Within r2SCAN, a (131)-oriented surface of NiCuAl (space group Cmcm, no. 63) (non-spin-polarized) is found to have a vacuum work function of 4.88 eV.

Within r2SCAN+rVV10, a (210)-oriented surface of sillenite-type Bi12AlO20 is found to have a vacuum work function of 5.37 eV.